Simulation summary

CaYNi [Cmcm] was studied in r2SCAN meta-GGA, where its unscreened free-carrier plasma energy ħω_p equals 3.24 eV, its lowest bare plasma energy over all polarisations equals 2.66 eV, its lowest bulk plasmon energy equals 10.75 eV, its plasmonic FOM (−Re ε/Im ε) at 633 nm equals 0.34, its solar absorptance α_s (opaque) equals 39 % and its light transmittance τ_v of a 10 nm layer equals 35 %.

SrMgAu2Ga [I-4m2] was studied in r2SCAN meta-GGA, where its imaginary dielectric function ε_2 (interband only) at 3 eV equals 6.7 and its imaginary dielectric function ε_2 (interband only) at 5 eV equals 4.8.

Ni2 Sb1 Y2 [P4/mbm] was studied in r2SCAN meta-GGA, where its ε_1 at 633 nm equals -1.5 and its imaginary part of the dielectric constant at a wavelength of 633 nm equals 22.

LiTlAg2Br6 [R3] was studied in r²SCAN+rVV10, where its m_e* (∥ ab) equals 0.42 mₑ and its electron effective mass along the c axis equals 0.46 mₑ.

Within r2SCAN meta-GGA, Ga5 Nb1 Rh4 [P4/mmm] is found to have a minimum rhodium–gallium bond distance d_min of 2.59 Å and a minimum niobium–gallium bond distance d_min of 2.82 Å.

Cu1 O12 P3 V2 [C2] was studied in r²SCAN+U, where its magnetization equals 0.11 T and its spin polarization of the density of states at the Fermi level equals 100 %.

Au2 Cu3 La2 [C2/m] was studied in r2SCAN meta-GGA, where its elastic modulus c46 equals 8.3 GPa.

Within HSE06 hybrid DFT, scheelite RbRuO4 is found to have a calculated band gap E_g of 1.6 eV.